Q: What does optB88-vdW on rev-vdW-DF2 geometries give for an ordered monolayer of the alkyne C8H6 (R-C≡CH → RCC* + ½ H2, R = phenyl) on bare Cu(100) (5.26 molecules per nm², 2 per cell) (remark: not checked against measurements)?
A: The grafting energy per molecule from the vapour onto the ungrafted surface (favourable when negative) is -1.29 eV.

Task: estimate the optB88-vdW on rev-vdW-DF2 geometries result for an ordered monolayer of the sulfonic acid C12H26O3S (R-SO3H → RSO3* + H*, R = dodecyl, H* on a surface anion) on adsorbate-free rutile-type TiO₂(110) (3.49 molecules per square nanometre, with 2 in the computational cell) (remark: not checked against measurements; sensitive to the slab's thickness).
Answer: grafting energy per molecule from the vapour onto the ungrafted surface (favourable when negative) -3.41 eV

Task: estimate the r2SCAN+rVV10 on rev-vdW-DF2 geometries result for an ordered monolayer of the carboxylic acid C8H8O2 (R-COOH → RCOO* + ½ H2, R = benzyl) on uncoated TiN(100) substrate (4.48 molecules per square nanometre, with 2 in the computational cell) (remark: not checked against measurements).
Answer: grafting energy per molecule from the vapour onto the ungrafted surface (favourable when negative) -2.94 eV and bare-surface work function Φ0 2.78 eV

Task: estimate the rev-vdW-DF2 result for an ordered monolayer of the phosphonic acid C10H6F17O3P (R-PO(OH)2 → RPO3H* + ½ H2, R = 1H,1H,2H,2H-perfluorodecyl) on bare θ-TaN(0001), ending in Ta (2.69 molecules per nm², 1 per cell) (remark: not checked against measurements; the uncoated surface has a lower, rebuilt form; a packing that reacted further is lower, so the layer may not last).
Answer: grafting energy per molecule from the vapour onto the ungrafted surface (favourable when negative) -3.55 eV and monolayer formation energy per unit area from the uncoated surface and the gas (negative if favourable) -9.6 eV/nm²

Task: estimate the r2SCAN+rVV10 on rev-vdW-DF2 geometries result for an ordered monolayer of the thiol C12H10S (R-SH → RS* + ½ H2, R = biphenyl-4-yl) on (111) face of bare nickel (4.81 molecules per square nanometre, with 2 in the computational cell) (remark: not checked against measurements).
Answer: grafting energy per molecule from the vapour onto the ungrafted surface (favourable when negative) -2.53 eV and bare-surface work function Φ0 5.00 eV

Q: What does rev-vdW-DF2 give for an ordered monolayer of the thiol C7H8S (R-SH → RS* + H*, R = benzyl, H* on a surface anion) on bare AlN(10-10) (4.32 molecules per nm², 2 per cell) (remark: not checked against measurements)?
A: The grafting energy per molecule from the vapour onto the ungrafted surface (favourable when negative) is -3.32 eV and the monolayer formation energy per unit area from the uncoated surface and the gas (negative if favourable) is -14.4 eV/nm².

Task: estimate the rev-vdW-DF2 result for an ordered monolayer of the thiol C4H10S (R-SH → RS* + ½ H2, R = butyl) on (111) face of bare palladium (3.81 molecules per square nanometre, with 1 in the computational cell) (remark: not checked against measurements; r2SCAN+rVV10's magnetism here may be an artefact).
Answer: grafting energy per molecule from the vapour onto the ungrafted surface (favourable when negative) -1.91 eV, monolayer formation energy per unit area from the uncoated surface and the gas (negative if favourable) -7.3 eV/nm² and bare-surface work function Φ0 5.61 eV

Task: estimate the r2SCAN+rVV10 on rev-vdW-DF2 geometries result for an ordered monolayer of the aminosilane C14H16F17NSi (O-H* + R-SiMe2(NMe2) → O-SiMe2R* + HNMe2, R = 1H,1H,2H,2H-perfluorodecyl) on hydroxylated wurtzite ZnO(0001), with 5.6 bridging OH per nm² (2.22 molecules per nm², 2 per cell) (remark: not checked against measurements; the polar slab has an unscreened field).
Answer: grafting energy per molecule from the vapour onto the ungrafted surface (favourable when negative) -1.68 eV

Task: estimate the r2SCAN+rVV10 on rev-vdW-DF2 geometries result for an ordered monolayer of the phosphonic acid C12H11O3P (R-PO(OH)2 → RPO3H* + ½ H2, R = biphenyl-4-yl) on (111) face of bare silver (4.63 molecules per square nanometre, with 2 in the computational cell) (remark: not checked against measurements).
Answer: grafting energy per molecule from the vapour onto the ungrafted surface (favourable when negative) -2.07 eV and bare-surface work function Φ0 4.53 eV

Task: estimate the optB88-vdW on rev-vdW-DF2 geometries result for an ordered monolayer of the phosphonic acid C4H11O3P (R-PO(OH)2 → RPO3H* + ½ H2, R = butyl) on (0001) face of bare titanium (3.85 molecules per square nanometre, with 2 in the computational cell) (remark: not checked against measurements; r2SCAN+rVV10's magnetism here may be an artefact; without spin, though the layer may be magnetic).
Answer: grafting energy per molecule from the vapour onto the ungrafted surface (favourable when negative) -4.34 eV

Q: What does BEEF-vdW on rev-vdW-DF2 geometries give for an ordered monolayer of the carboxylic acid C12H22O2 (R-COOH → RCOO* + ½ H2, R = undec-10-enyl) on (111) face of bare platinum (4.28 molecules per square nanometre, with 2 in the computational cell) (remark: not checked against measurements)?
A: The grafting energy per molecule from the vapour onto the ungrafted surface (favourable when negative) is -0.58 eV and the bare-surface work function Φ0 is 5.92 eV.

Task: estimate the optB88-vdW on rev-vdW-DF2 geometries result for an ordered monolayer of the sulfonic acid C6H6O3S (R-SO3H → RSO3* + ½ H2, R = phenyl) on bare Ir(111) (3.93 molecules per nm², 2 per cell) (remark: not checked against measurements; a thicker slab probably binds a little more strongly).
Answer: grafting energy per molecule from the vapour onto the ungrafted surface (favourable when negative) -1.35 eV

Task: estimate the rev-vdW-DF2 result for an ordered monolayer of the phosphonic acid C18H39O3P (R-PO(OH)2 → RPO3H* + ½ H2, R = octadecyl) on bare W(110) (3.54 molecules per nm², 1 per cell) (remark: not checked against measurements).
Answer: grafting energy per molecule from the vapour onto the ungrafted surface (favourable when negative) -4.11 eV, monolayer formation energy per unit area from the uncoated surface and the gas (negative if favourable) -14.5 eV/nm² and bare-surface work function Φ0 5.08 eV

Q: What does r2SCAN+rVV10 on rev-vdW-DF2 geometries give for an ordered monolayer of the alkyne C20H38 (R-C≡CH → RCC* + ½ H2, R = octadecyl) on (110) face of bare tantalum (4.35 molecules per square nanometre, with 1 in the computational cell) (remark: not checked against measurements)?
A: The grafting energy per molecule from the vapour onto the ungrafted surface (favourable when negative) is -5.78 eV and the bare-surface work function Φ0 is 5.01 eV.

Task: estimate the rev-vdW-DF2 result for an ordered monolayer of the amine C8H19N (R-NH2 → RNH2*, R = octyl) on uncovered β-Ga₂O₃ (010) surface (1.46 molecules per square nanometre, with 1 in the computational cell) (remark: not checked against measurements; the uncoated surface has a lower, rebuilt form).
Answer: grafting energy per molecule from the vapour onto the ungrafted surface (favourable when negative) -2.62 eV and monolayer formation energy per unit area from the uncoated surface and the gas (negative if favourable) -3.8 eV/nm²

Q: What does BEEF-vdW on rev-vdW-DF2 geometries give for an ordered monolayer of the aminosilane C16H34F3NSi (O-H* + R-SiMe2(NMe2) → O-SiMe2R* + HNMe2, R = 12,12,12-trifluorododecyl) on 4H-polytype SiC(0001) with every topmost Si atom bearing one OH (3.05 molecules per square nanometre, with 1 in the computational cell) (remark: not checked against measurements; on the hexagonally stacked one of this polytype's two terraces; the reference surface relaxed to a lower form)?
A: The grafting energy per molecule from the vapour onto the ungrafted surface (favourable when negative) is -0.62 eV.